Simulation summary

We ran PET-OMat-S (machine-learned potential) on ordered PbS₀.₈Te₀.₂ (No. 166) (-2% biaxial strain in the (11-20) plane) and found that its elastic strain energy is 6.110 meV atom⁻¹ and its average in-plane stress (σ_xx + σ_yy)/2 (tensile > 0) is -1.776 GPa. We ran DFT-r2SCAN on GaAl₅N₆ (No. 156) (-2% uniaxial strain along [0001]) and found that its elastic strain energy is 6.045 meV atom⁻¹ and its uniaxial tensile stress (negative in compression) is -8.923 GPa. We ran SevenNet-0 (machine-learned potential) on V₂GaC MAX phase (+3% biaxial strain in the (0001) plane, other dimensions held) and found that its elastic strain energy is 21.66 meV atom⁻¹ and its average in-plane stress (σ_xx + σ_yy)/2 (tensile > 0) is 8.832 GPa. We ran r2SCAN+D3(BJ) on AgCuIn₂Te₄ (No. 121) (-1% biaxial strain in the (001) plane) and found that its elastic strain energy is 1.014 meV atom⁻¹ and its average in-plane stress (σ_xx + σ_yy)/2 (tensile > 0) is -0.520 GPa. We ran DFT-PBEsol on BaAgAuF₆ (No. 5) (+2.25% shear strain between [001] and [010]) and found that its elastic strain energy is 0.095 meV atom⁻¹ and its tangential stress is 0.079 GPa. When NaYRuH6 (F-43m) (-0.8% biaxial strain in the (111) plane) is calculated with DFT-r2SCAN, the elastic strain energy is 0.577 meV atom⁻¹ and the average in-plane stress (σ_xx + σ_yy)/2 (tensile > 0) is -1.236 GPa. We ran PBEsol+D3(BJ) on B1 cadmium sulfide (-1% uniaxial strain along [111]) and found that its elastic strain energy is 0.610 meV atom⁻¹ and its uniaxial tensile stress (negative in compression) is -0.915 GPa. We ran PET-OMat-S (machine-learned potential) on Ba₂InO₃Br (No. 129) (-1% biaxial strain in the (001) plane) and found that its elastic strain energy is 1.755 meV atom⁻¹ and its average in-plane stress (σ_xx + σ_yy)/2 (tensile > 0) is -1.398 GPa. When Ba4SSe3 (Cmmm) (+2.4% biaxial strain in the (100) plane) is calculated with r2SCAN+SOC, the elastic strain energy is 9.415 meV atom⁻¹ and the average in-plane stress (σ_xx + σ_yy)/2 (tensile > 0) is 1.705 GPa. When AgBC4N4 (P-43m) (+2.25% uniaxial strain along [111], other dimensions held) is calculated with DFT-PBEsol, the elastic strain energy is 1.488 meV atom⁻¹ and the uniaxial tensile stress (negative in compression) is 1.143 GPa. When InGa3P2As2 (R3m) (+3.38% shear strain between [0001] and [1-100]) is calculated with WC, the elastic strain energy is 2.916 meV atom⁻¹ and the tangential stress is 1.200 GPa. We ran CHGNet 0.3.0 (machine-learned potential) on indium monotelluride (No. 225) (-3% uniaxial strain along [111]) and found that its elastic strain energy is 0.014 meV atom⁻¹ and its uniaxial tensile stress (negative in compression) is -0.023 GPa. When ferroelectric LiNbO3 (R3c) (+2% biaxial strain in the (0001) plane, other dimensions held) is calculated with DFT-PBEsol, the elastic strain energy is 6.339 meV atom⁻¹ and the average in-plane stress (σ_xx + σ_yy)/2 (tensile > 0) is 4.565 GPa. We ran DFT (LDA) on GeAs₂Te₄ (No. 166) (+1.2% biaxial strain in the (0001) plane) and found that its elastic strain energy is 2.213 meV atom⁻¹ and its average in-plane stress (σ_xx + σ_yy)/2 (tensile > 0) is 1.096 GPa. When alpha-gallium oxide (No. 167) (+1% biaxial strain in the (10-10) plane) is calculated with PET-OMAD-S (machine-learned potential), the elastic strain energy is 2.157 meV atom⁻¹ and the average in-plane stress (σ_xx + σ_yy)/2 (tensile > 0) is 3.486 GPa. We ran DFT-HSE06 on Cu₂ZnSnSe₃Te (No. 8) (+2.4% biaxial strain in the (001) plane) and found that its elastic strain energy is 6.014 meV atom⁻¹ and its average in-plane stress (σ_xx + σ_yy)/2 (tensile > 0) is 1.588 GPa. When CuF3 (P6322) (-3% biaxial strain in the (10-10) plane) is calculated with BLYP+D3(BJ), the elastic strain energy is 7.922 meV atom⁻¹ and the average in-plane stress (σ_xx + σ_yy)/2 (tensile > 0) is -3.709 GPa. When ScNbO4 (C2/m) (+1.6% biaxial strain in the (001) plane) is calculated with DFT-r2SCAN, the elastic strain energy is 7.628 meV atom⁻¹ and the average in-plane stress (σ_xx + σ_yy)/2 (tensile > 0) is 5.381 GPa. When Ti2Ge5C7 (R3m) (+1.2% biaxial strain in the (0001) plane) is calculated with r2SCAN+D3(BJ)-ATM, the elastic strain energy is 4.610 meV atom⁻¹ and the average in-plane stress (σ_xx + σ_yy)/2 (tensile > 0) is 4.925 GPa. When Mg₂ZnO₃ (No. 9) (+2.4% biaxial strain in the (001) plane, other dimensions held) is calculated with DFT-r2SCAN, the elastic strain energy is 12.90 meV atom⁻¹ and the average in-plane stress (σ_xx + σ_yy)/2 (tensile > 0) is 6.943 GPa. We ran PET-OMat-S (machine-learned potential) on In₄AsPSb₂ (No. 8) (+1.2% shear strain between [010] and [100]) and found that its elastic strain energy is 0.290 meV atom⁻¹ and its tangential stress is 0.225 GPa. We ran DFT-r2SCAN on Al₆PAs₂Sb₃ (No. 156) (+1.5% biaxial strain in the (0001) plane) and found that its elastic strain energy is 5.144 meV atom⁻¹ and its average in-plane stress (σ_xx + σ_yy)/2 (tensile > 0) is 2.097 GPa. When K2NiF4-type strontium orthotitanate (+4.5% shear strain between [100] and [001]) is calculated with r2SCAN+rVV10, the elastic strain energy is 6.197 meV atom⁻¹ and the tangential stress is 3.269 GPa. We ran DFT-r2SCAN on rock-salt CaO (Fm-3m) (-3% uniaxial strain along [110]) and found that its elastic strain energy is 8.271 meV atom⁻¹ and its uniaxial tensile stress (negative in compression) is -6.224 GPa. When GaAlB₂P₄ (No. 6) (-0.8% biaxial strain in the (100) plane) is calculated with DFT (LDA), the elastic strain energy is 1.762 meV atom⁻¹ and the average in-plane stress (σ_xx + σ_yy)/2 (tensile > 0) is -2.307 GPa. When BeZnSTe (No. 160) (+1.6% uniaxial strain along [0001], other dimensions held) is calculated with DFT-r2SCAN, the elastic strain energy is 2.291 meV atom⁻¹ and the uniaxial tensile stress (negative in compression) is 2.225 GPa. We ran PET-OMAD-S+D3(BJ) (machine-learned potential) on cubic perovskite rubidium magnesium chloride (+1% biaxial strain in the (110) plane, other dimensions held) and found that its elastic strain energy is 1.317 meV atom⁻¹ and its average in-plane stress (σ_xx + σ_yy)/2 (tensile > 0) is 0.868 GPa. We ran r2SCAN+D3(BJ)-ATM+SOC on Rb₂AuCuSe₂ (No. 12) (+2% uniaxial strain along [001]) and found that its elastic strain energy is 1.682 meV atom⁻¹ and its uniaxial tensile stress (negative in compression) is 0.783 GPa. When boron nitride (No. 42) (+2.25% shear strain between [001] and [100]) is calculated with r2SCAN+rVV10, the elastic strain energy is 5.089 meV atom⁻¹ and the tangential stress is 8.128 GPa. We ran DFT-r2SCAN on MgAl₂SnO₆ (No. 146) (+1.5% biaxial strain in the (0001) plane, other dimensions held) and found that its elastic strain energy is 7.220 meV atom⁻¹ and its average in-plane stress (σ_xx + σ_yy)/2 (tensile > 0) is 7.694 GPa. We ran MS0 on Mg₅S₃SeTe (No. 44) (+4.5% shear strain between [100] and [010]) and found that its elastic strain energy is 2.114 meV atom⁻¹ and its tangential stress is 0.595 GPa. We ran N12 on tetragonal silver gallium sulfide (-1.5% uniaxial strain along [001]) and found that its elastic strain energy is 0.617 meV atom⁻¹ and its uniaxial tensile stress (negative in compression) is -0.540 GPa.